crystal, case, theory, remark, log10(k_f/s⁻¹) at 200 °C, log10(k_f/s⁻¹) at 300 °C, log10(k_f/s⁻¹) at 400 °C
HCOOH* → HCO* + OH* on CO/Ru(10-15) (CO precoverage = 8.9 nm⁻²), cell cross-section 1.35 nm^2, harmonic transition-state theory on RPBE//rev-vdW-DF2, "the layer rearranges into a higher form than its reference, and a lower one may exist; the barrier may be too high, as the path starts above the reactants' lowest state; the search may have missed a lower arrangement of the layer; the reactant is unbound in this method, so this means little", -2.9, -0.3, 1.6